First-principles data

DFT-r2SCAN run on Ta2Ca4O9 (P-3c1), neutral Ca monovacancy, site 4d at 1/3 2/3 0.02, Ca-rich finished: E_form = 9.7 eV
DFT-r2SCAN run on Al9Co2Sr (P6/mmm), neutral Al monovacancy, site 6m at 0.22 0.43 0.5, Al-rich finished: E_form = 2.4 eV
DFT-r2SCAN run on Ca2BiO6As (Cmc2_1), neutral As monovacancy, As-rich finished: E_form = 8.8 eV
r2SCAN+rVV10 run on Bi2Sr2O2Te3 (C2/m), neutral Bi monovacancy, Bi-rich finished: E_form = 3.2 eV
r2SCAN+U run on NiMg7O8 (P4/mmm), neutral Ni monovacancy, Ni-rich finished: E_form = 3.9 eV
DFT-r2SCAN run on BaTi4O9 (barium tetratitanate) (Pmmn), neutral O monovacancy, site 4e at 0.25 0.1 0.76, O-rich finished: E_form = 5.5 eV
DFT-r2SCAN run on Ba4GaSbO8 (Cmmm), neutral Sb vacancy, Sb-rich finished: E_form = 9.8 eV
DFT-r2SCAN run on Sr11In3Al4 (Fm-3m), neutral Sr vacancy, site 4a at 0 0 0, Sr-rich finished: E_form = 0.2 eV